Computed values

crystal	symmetry	theory	electron effective mass [m0]
ScNaSSe	R3m	r²SCAN	0.68